{"compound": "AsF5", "space_group": "I4/m, No. 87", "method": "r2SCAN+rVV10", "modulus of rigidity (G) [GPa]": 22, "modulus of elasticity [GPa]": 52}
{"compound": "Ca6Ti5VN12", "space_group": "Pmm2, No. 25", "method": "r²SCAN", "modulus of rigidity (G) [GPa]": 59, "modulus of elasticity [GPa]": 153}
{"compound": "Cs8AuTl6In5", "space_group": "R-3c, No. 167", "method": "r2SCAN+rVV10", "modulus of rigidity (G) [GPa]": 8, "modulus of elasticity [GPa]": 20}
{"compound": "Y2Cu3", "space_group": "Cmce, No. 64", "method": "r²SCAN", "modulus of rigidity (G) [GPa]": 23, "modulus of elasticity [GPa]": 63}